Computed values

monoclinic La₂CoAg(010) surface (P2₁/m), film thickness 8.9 Å; HSE06 (remark: doubtful: it includes the strain energy of another functional's geometry); surface energy: 0.57 J/m2
orthorhombic LaIrGe₂(001) surface (Cmcm), film thickness 4.4 Å; GGA-PBEsol; surface energy: 1.17 J/m2